Calculated properties

| Formula | System | Method | Remark | log10 A (s⁻¹), reaction from the adsorbed state, 250 °C | Common logarithm of the forward reaction rate coefficient (per second, from the adsorbed state) at 250 °C |
|---|---|---|---|---|---|
| Cu (111), bare | reaction Hf(NMe2)4 → C8H23HfN4* + H* (by C-H scission; Hf(NMe2)4 = tetrakis(dimethylamido)hafnium) at a full inhibitor layer of acetylacetone (enol) (bound by Hacac → C5H7O2* + ½ H2; 2.7 per nm²), less one molecule per cell,, A = 1.48 nm², P = 10 Pa | transition-state theory on r2SCAN+rVV10 | not checked against measurements; the inhibitors move aside, over an unknown barrier; with estimated vibrations | 13.1 | 1.8 |
| TiN (100), bare | reaction [C2H3O2]* + Ru(EtCp)2 → EtCp* + [C2H3O2]Ru(EtCp)* (Ru(EtCp)2 = bis(ethylcyclopentadienyl)ruthenium) at a full inhibitor layer of acetic acid (bound by AcOH → C2H3O2* + ½ H2; 5.6 per nm²), A = 1.78 nm², P = 10 Pa | transition-state theory on r2SCAN+rVV10 | not checked against measurements; from a constrained structure, not a true saddle; with estimated vibrations | 13.5 | -33.3 |